1. pristine (001) facet of m-HfO₂, surface Hf atom (bonded to 6 O, and to Cl of the adsorbate; 0.6 Å below the adsorbate-free surface's top heavy atom) beside intact adsorbed MoO2Cl2, at a coverage of 0.95/nm²: r²SCAN+rVV10 (remark: the surface is metastable, as it has a lower form; partly dissociated, with a bond stretched by over 18%; at best metastable, as a reacted form is lower; a bond of the surface opens) smallest bonded Hf–O distance 1.98 angstrom, longest Hf–O bond length 2.72 angstrom, Hf(surface)-Cl(adsorbate) bond distance 2.52 angstrom